crystal; symmetry; case; theory; remark; initial-state N 1s BE shift vs. pristine bulk (one atom, 4.4 Å from defect center) [eV]; initial-state N 1s BE shift vs. pristine bulk (one atom, 5.2 Å from defect center) [eV]
wurtzite GaN; P63mc; As on N's site next to Be on Ga's site, charge +1; r2SCAN; such values missed their lab check; 0.67; 0.62